Simulation summary

When monoclinic Ni7Cu3 (C2/m) is calculated with DFT (LDA) (remark: doubtful: it includes the strain energy of another functional's geometry), the formation energy is 0.06 eV per atom.